Computed values

MoTaMg2O6 (space group R3) was studied in r²SCAN+U shifted to the HSE06 gap, where its refractive index at long wavelengths equals 2.13, its electronic permittivity equals 4.56, its refractive index at 589 nm equals 2.22, its birefringence at long wavelengths equals 0.006, its birefringence at 589 nm equals 0.010 and its Abbe number equals 15.
K4P3 (space group Cmcm) was studied in r²SCAN+rVV10, where its energy of formation equals -0.53 eV per atom.
Within r²SCAN+rVV10, C7H16N8O4S2 (space group C2) is found to have a volume of 9.3 Å³ per atom.
Within r²SCAN+rVV10, Rb2HgNbBr6 (space group R-3m) is found to have an energy of formation of -1.27 eV per atom.
Ta3Ba7O15 (space group P1) was studied in DFT-r2SCAN, where its mean electron mass equals 23.00 electron masses.
Within DFT-r2SCAN, Ti6CO2 (space group Pnnm) is found to have a states at the Fermi level of 0.71 per eV per atom.
Within DFT-r2SCAN, Ti2CuBa2F14 (space group C2/c) is found to have an electron density of states mass of 17 m_e, an effective density of conduction states at 300 K of 1.8e+21 per cm³, a distance to the next conduction band of its spin of 0.00 eV, a distance to the conduction bottom of the other spin of 0.75 eV, a hole density of states mass of 19 m_e and an effective density of valence states at 300 K of 2.2e+21 per cm³.
Zn2GaCr3Se8 (space group R-3m) was studied in DFT-r2SCAN, where its electron density of states mass equals 0.22 m_e, its effective density of conduction states at 300 K equals 2.6e+18 per cm³, its distance to the next conduction band of its spin equals 0.51 eV, its hole mass equals 1.1 m_e, its hole density of states mass equals 1.9 m_e and its effective density of valence states at 300 K equals 6.4e+19 per cm³.
AuEuGe (space group Imm2) was studied in DFT-r2SCAN, where its energy of formation equals -0.81 eV per atom.
C8H12Cl2N6O4 (space group C2/c) was studied in r²SCAN+rVV10, where its mean electron mass equals 14.00 electron masses.
Within DFT-r2SCAN, AmAl2EuO6 (space group Imm2) is found to have an energy of formation of -3.30 eV per atom.
As2Se3 (space group P-31c) was studied in r²SCAN+rVV10, where its states at the Fermi level per eV per atom of its element (As 4s) equals 0.008, its states at the Fermi level per eV per atom of its element (As 4p) equals 0.018 and its states at the Fermi level per eV per atom of its element (Se 4p) equals 0.021.
Within DFT-r2SCAN, Bi2Dy4S9 (space group Pnma) is found to have an electron density of states mass of 0.80 m_e, an effective density of conduction states at 300 K of 1.8e+19 per cm³, a distance to the next conduction band of 0.00 eV, a hole mass of 1.1 m_e, a hole density of states mass of 1.7 m_e and an effective density of valence states at 300 K of 5.5e+19 per cm³.
Within DFT-r2SCAN, Mo3WNbTa (space group P21/m) is found to have an energy of formation of -0.10 eV per atom.
Within DFT-r2SCAN, EuYbPd2Pb4 (space group Amm2) is found to have a states at the Fermi level per eV per atom of its element (Eu 5d) of 0.40, a states at the Fermi level per eV per atom of its element (Eu 4f) of 0.43, a states at the Fermi level per eV per atom of its element (Yb 5d) of 0.35, a states at the Fermi level per eV per atom of its element (Yb 4f) of 0.88, a states at the Fermi level per eV per atom of its element (Pd 4d) of 0.19 and a states at the Fermi level per eV per atom of its element (Pb 6s) of 0.055.
Within r²SCAN+rVV10, LaICl2 (space group P21/m) is found to have an electron mass (at 2° from [101]) of 22 m_e, an electron mass (at 4° from [10−1]) of 39 m_e and an electron mass (along b) of 43 m_e.
Within DFT-HSE06, Y2NBr3 (space group C2/m) is found to have a computed least direct gap of 3.23 eV and a computed band gap with spin-orbit coupling of 2.83 eV.
Ga6MnHf2 (space group C2/m) was studied in DFT-r2SCAN, where its states at the Fermi level per eV per atom of its element (Hf 5d) equals 0.60, its states at the Fermi level per eV per atom of its element (Mn 3d) equals 0.72, its states at the Fermi level per eV per atom of its element (Ga 4s) equals 0.033 and its states at the Fermi level per eV per atom of its element (Ga 4p) equals 0.14.
Within DFT-r2SCAN, Pt2GdGe2 (space group P4/nmm) is found to have a nearest neighbours (Pt–Ge) of 2.43 Å and a nearest neighbours (Gd–Ge) of 3.28 Å.
Within r²SCAN+rVV10, Ac5KSe8 (space group I-4) is found to have an energy above hull of 0.0 meV/atom, a cohesive energy of 5.31 eV/atom, a density of 7.26 g/cm³ and a formation energy with spin-orbit coupling of -2.326 eV/atom.
Ag2Br2Cl (space group C2/m) was studied in r²SCAN+rVV10, where its elastic constant (C11) equals 32.1 GPa, its elastic constant (C12) equals 24.5 GPa, its elastic constant (C13) equals 20.8 GPa, its elastic constant (C22) equals 81.4 GPa, its elastic constant (C23) equals 26.0 GPa and its elastic constant (C33) equals 55.0 GPa.
Within r²SCAN+rVV10, AgSbSe (space group Pnma) is found to have a nearest neighbours (Sb–Se) of 2.57 Å and a nearest neighbours (Ag–Se) of 2.62 Å.
Within DFT-r2SCAN, Zr2TiNi2Pd2As4 (space group Pm) is found to have a nearest neighbours (Ni–As) of 2.36 Å, a nearest neighbours (Pd–As) of 2.50 Å, a nearest neighbours (Ti–As) of 2.55 Å and a nearest neighbours (Zr–As) of 2.73 Å.
Within r²SCAN+rVV10, FrLa2AgS4 (space group Cmcm) is found to have an energy above hull of 0.0 meV/atom, a density of 5.36 g/cm³ and a formation energy with spin-orbit coupling of -1.910 eV/atom.